DFT results

crystal	space group	theory	modulus of the sodium nuclear quadrupole coupling e²Qq/h [MHz]	highest nuclear quadrupole resonance frequency of sodium [MHz]	zz component of the Bi electric-field-gradient tensor in its principal axis system [×10²¹ V/m²]	EFG asymmetry (Bi)	modulus of the bismuth nuclear quadrupole coupling e²Qq/h [MHz]	highest nuclear quadrupole resonance frequency of bismuth [MHz]
trigonal RbNaBiF6	P-31c, No. 163	DFT (r2SCAN)	0.907	0.453	6.26	0.00	63.9	10.7